First-principles data

Within LAK on r²SCAN geometries, an In atom (bonded to 6 O; 3.40 Å from the defect) at an O vacancy holding one H (charge +1; as H on metal; the missing O was bonded to 2 In and 2 Ga; nearest metals Ga at 1.9 Å, In at 2.3 Å, Ga at 2.4 Å, In at 2.5 Å and Ga at 3.4 Å) in amorphous In-Ga oxide (In:Ga = 3:1) (remark: such values missed their lab check, which had only other elements; a learned potential made the glass; the structure isn't a minimum in HSE06; includes a lasting rearrangement of the glass) is found to have a quadrupole coupling C_Q of ¹¹⁵In of 79 MHz.